Computed values

CH3C(O)CHC(CH2)O* → CH2C(O)CHC(CH2)O* + H* on Ru(0001); r2SCAN+rVV10//rev-vdW-DF2 (remark: not checked against measurements); ΔE_rxn (species adsorbed separately) -0.65 eV